Crystal	Space group	Method	Result
rhombohedral Mo2Ru5	R-3m	PET-OMat-S (machine-learned potential)	shear modulus (VRH average) 128.2 GPa; Young's modulus (Voigt–Reuss–Hill average) 332.8 GPa; elastic stiffness c11 469.6 GPa; elastic stiffness c12 193.9 GPa; elastic stiffness c13 157.3 GPa; elastic stiffness c33 514.6 GPa
Na2HgF4	C2/m	GGA-PBEsol	shear modulus (VRH average) 14.75 GPa; Young's modulus (Voigt–Reuss–Hill average) 39.85 GPa; polycrystalline Poisson's ratio ν (Hill average) 0.351; isotropic aggregate V_P 3.550 km/s; polycrystalline transverse sound velocity 1.701 km/s
tetragonal Sr4Mg3Al	P4/mmm	SevenNet-0 (machine-learned potential)	shear modulus (VRH average) 8.27 GPa; Young's modulus (Voigt–Reuss–Hill average) 21.87 GPa; elastic stiffness c11 25.99 GPa; elastic stiffness c12 18.04 GPa; elastic stiffness c13 18.00 GPa; elastic stiffness c33 24.31 GPa
monoclinic ordered Hg0.5Zn0.5S0.25Te0.75	Cm	GGA-PBEsol	shear modulus (VRH average) 17.87 GPa; Young's modulus (Voigt–Reuss–Hill average) 47.74 GPa; polycrystalline Poisson's ratio ν (Hill average) 0.336; isotropic aggregate V_P 3.253 km/s; polycrystalline transverse sound velocity 1.616 km/s; Θ_D (elastic) 176.3 K
tetragonal lithium zinc orthophosphate (LiZnPO4)	I-4	MACE-MPA-0 (machine-learned potential)	shear modulus (VRH average) 29.65 GPa; Young's modulus (Voigt–Reuss–Hill average) 76.81 GPa; elastic stiffness c11 94.53 GPa; elastic stiffness c12 38.73 GPa; elastic stiffness c13 53.05 GPa; elastic stiffness c33 84.00 GPa
orthorhombic H2HgNCl	Pmma	HSE06+D3	shear modulus (VRH average) 10.91 GPa; Young's modulus (Voigt–Reuss–Hill average) 29.64 GPa; polycrystalline Poisson's ratio ν (Hill average) 0.359
Ta3VN4	P-6m2	SevenNet-0+D3(BJ) (machine-learned potential)	shear modulus (VRH average) 125.9 GPa; Young's modulus (Voigt–Reuss–Hill average) 334.7 GPa; elastic stiffness c11 514.2 GPa; elastic stiffness c12 247.5 GPa; elastic stiffness c13 177.6 GPa; elastic stiffness c33 720.4 GPa
monoclinic ordered YAgTe1.5S0.5	Cm	PET-OMat-S (machine-learned potential)	shear modulus (VRH average) 21.06 GPa; Young's modulus (Voigt–Reuss–Hill average) 54.55 GPa; highest zone-center phonon frequency of the computed cell 247.4 cm^-1; excess enthalpy over a mechanical mixture of P-421m YAgS2 and P-421m YAgTe2 16.59 meV/atom; polycrystalline Poisson's ratio ν (Hill average) 0.295; isotropic aggregate V_P 3.465 km/s